Calculated properties

[r²SCAN+rVV10] Y-doped tetragonal (P42/nmc) HfO2 with Y on 6.25% of cation sites and compensating vacancies on 1.56% of O sites, coherent with the (001) plane of the polar phase at +2% biaxial strain, in its own most stable orientation, one SQS supercell (Hf30Y2O63) (remark: this method missed its lab check; the tetragonal cell is distorted, and is tetragonal only on average): ΔE relative to the polar Pca2_1 film = 20.9 meV per formula unit
[r²SCAN+rVV10] tetragonal (P42/nmc) Hf0.5Zr0.5O2 with La on 12.5% of the cation sites and compensating vacancies on 3.12% of the O sites, clamped to the polar phase's (111) plane at +2% biaxial strain, in its own lowest orientation, one quasi-random Hf14Zr14La4O62 cell (remark: this method missed its lab check; the polar phase is strongly distorted; the tetragonal cell is distorted, and is tetragonal only on average): ΔE relative to the polar Pca2_1 film = -37.3 meV per formula unit
[r2SCAN] antipolar orthorhombic (Pbca) ZrO2 with uncompensated vacancies on 1.56% of the O sites, clamped to the polar phase's (111) plane at -2% biaxial strain, in its own lowest orientation, Zr32O63 cell (remark: not checked against measurements): ΔE relative to the polar Pca2_1 film = -18.1 meV per formula unit
[r²SCAN+rVV10] Ba-doped tetragonal (P42/nmc) Hf0.5Zr0.5O2 with Ba on 6.25% of cation sites and compensating vacancies on 3.12% of O sites, coherent with the (111) plane of the polar phase at 0% biaxial strain, in its own most stable orientation, one SQS supercell (Hf15Zr15Ba2O62) (remark: this method missed its lab check; the tetragonal cell is distorted, and is tetragonal only on average): ΔE relative to the polar Pca2_1 film = 3.3 meV per formula unit
[PBEsol] monoclinic (P21/c) HfO2 with Al on 6.25% of the cation sites and Nb on 6.25% of the cation sites, clamped to the polar phase's (001) plane at 0% biaxial strain, in its own lowest orientation, one quasi-random Hf28Al2Nb2O64 cell (remark: not checked against measurements): ΔE relative to the polar Pca2_1 film = -44.6 meV per formula unit
[r2SCAN] antipolar orthorhombic (Pbca) Hf0.5Zr0.5O2, clamped to the polar phase's (101) plane at -2% biaxial strain, in its own lowest orientation, one quasi-random Hf16Zr16O64 cell (remark: not checked against measurements): ΔE relative to the polar Pca2_1 film = -22.7 meV per formula unit
[r²SCAN+rVV10] HfO2:Sc (6.25 cat%) in the monoclinic P21/c phase with compensating V_O on 1.56% of sites, coherent with the (001) plane of the polar phase at +3% biaxial strain, in its own most stable orientation, one SQS supercell (Hf30Sc2O63) (remark: not checked against measurements): ΔE relative to the polar Pca2_1 film = -112.5 meV per formula unit
[LDA] Gd-doped tetragonal (P42/nmc) Hf0.5Zr0.5O2 with Gd on 12.5% of cation sites and compensating vacancies on 3.12% of O sites, coherent with the (111) plane of the polar phase at 0% biaxial strain, in its own most stable orientation, one SQS supercell (Hf14Zr14Gd4O62) (remark: the same calculation in r2SCAN+rVV10 missed its lab check; the tetragonal cell is distorted, and is tetragonal only on average; nearer to cubic than to tetragonal): ΔE relative to the polar Pca2_1 film = -35.8 meV per formula unit